First-principles data

When ZnGeAs2 (R3m) is calculated with DFT (LDA), the density of states within about 0.2 eV of the Fermi level is 0.168 states/eV per atom and the mean Fermi velocity is 4.735 10⁵ m/s.
When Li₅Pd (#189) is calculated with SCAN+rVV10, the density of states within about 0.2 eV of the Fermi level is 0.319 states/eV per atom.
We ran r2SCAN+rVV10 on Hf₂NiGa (#123) and found that its density of states within about 0.2 eV of the Fermi level is 0.797 states/eV per atom and its mean Fermi velocity is 3.315 10⁵ m/s.
When Ir₂PdGa₃ (#123) (+4.5% shear, axes [100] and [001]) is calculated with hybrid DFT (HSE06), the density of states within about 0.2 eV of the Fermi level is 0.197 states/eV per atom, the energy relative to the unstrained cell is 5.615 meV/atom and the shear stress is 2.562 GPa.
We ran DFT (r2SCAN) on V₃Zn (#123) (cell parameters taken from V₃Al) and found that its density of states within about 0.2 eV of the Fermi level is 0.896 states/eV per atom, its mean Fermi velocity is 2.707 10⁵ m/s, its Drude plasma energy (mean over directions) is 4.240 eV, its Drude plasma energy (in the basal plane) is 4.565 eV, its Drude plasma energy (along c) is 3.500 eV and its resistivity times mean free path, ρλ (mean over directions) is 9.116 10⁻¹⁶ Ω m².
We ran DFT (LDA) on V3Ru (Pm-3n) and found that its density of states within about 0.2 eV of the Fermi level is 0.795 states/eV per atom.
When MgHg₃RhNi (#12) (P = 12 GPa) is calculated with mBEEF, the density of states within about 0.2 eV of the Fermi level is 0.393 states/eV per atom.
When CaCo₂SiSn (#107) is calculated with BEEF-vdW, the density of states within about 0.2 eV of the Fermi level is 0.476 states/eV per atom.
We ran hybrid DFT (HSE06) on Zr₅Mo (#65) and found that its density of states within about 0.2 eV of the Fermi level is 0.848 states/eV per atom.
We ran optB88-vdW on MoN (P63/mmc) and found that its density of states within about 0.2 eV of the Fermi level is 0.383 states/eV per atom.
We ran LAK on ScPdCoGa (#216) (remark: not the ground state) and found that its density of states within about 0.2 eV of the Fermi level is 0.336 states/eV per atom, its mean Fermi velocity is 5.691 10⁵ m/s, its spin polarisation near the Fermi level is 35.43 % and its largest spin moment on one atom is 1.638 μB.
When ZrAl₂Ga (#139) is calculated with DFT-PBEsol, the density of states within about 0.2 eV of the Fermi level is 0.310 states/eV per atom, the mean Fermi velocity is 6.667 10⁵ m/s, the shear modulus (Hill average) is 83.79 GPa, the Young's modulus (Hill average) is 200.6 GPa, the elastic constant C11 is 193.9 GPa and the elastic constant C12 is 107.0 GPa.
When YbHgSn (#186) is calculated with DFT-PBEsol (remark: doubtful: two programs disagree under PBEsol), the density of states within about 0.2 eV of the Fermi level is 1.109 states/eV per atom.
We ran hybrid DFT (HSE06) on Pd5Al (C2/m) (on the lattice of Pd5Sn) and found that its density of states within about 0.2 eV of the Fermi level is 0.418 states/eV per atom.
We ran r2SCAN+SOC on TiPt₆Pd (#123) and found that its density of states within about 0.2 eV of the Fermi level is 0.897 states/eV per atom.
We ran AM05 on NiZnGa (P42/mmc) and found that its density of states within about 0.2 eV of the Fermi level is 0.377 states/eV per atom.
We ran LAK on TaRuNiZn (#216) and found that its density of states within about 0.2 eV of the Fermi level is 0.719 states/eV per atom and its mean Fermi velocity is 3.524 10⁵ m/s.
We ran hybrid DFT (HSE06) on Mg₂NiIr (#225) and found that its density of states within about 0.2 eV of the Fermi level is 0.309 states/eV per atom and its mean Fermi velocity is 8.589 10⁵ m/s.
When NbZn₂Ga (#123) is calculated with MS2, the density of states within about 0.2 eV of the Fermi level is 0.213 states/eV per atom and the mean Fermi velocity is 7.531 10⁵ m/s.
When ZrPt₂ (#71) is calculated with HSEsol, the density of states within about 0.2 eV of the Fermi level is 0.414 states/eV per atom and the mean Fermi velocity is 4.865 10⁵ m/s.
We ran hybrid DFT (HSE06) on ScLa₂Y (#123) and found that its density of states within about 0.2 eV of the Fermi level is 0.891 states/eV per atom and its mean Fermi velocity is 4.334 10⁵ m/s.
We ran rMS-RPBEl on TiCuAl₄ (#38) and found that its density of states within about 0.2 eV of the Fermi level is 0.333 states/eV per atom.
We ran TPSS on MnIr₃ (#221) and found that its density of states within about 0.2 eV of the Fermi level is 1.039 states/eV per atom, its mean Fermi velocity is 3.564 10⁵ m/s, its spin polarisation near the Fermi level is 62.34 % and its largest spin moment on one atom is 2.958 μB.
When SrPdSb (#187) (+3% strain along the [11̄00] axis, no transverse cell relaxation) is calculated with rev-vdW-DF2, the density of states within about 0.2 eV of the Fermi level is 0.539 states/eV per atom, the mean Fermi velocity is 5.520 10⁵ m/s and the uniaxial stress, positive in tension is 3.224 GPa.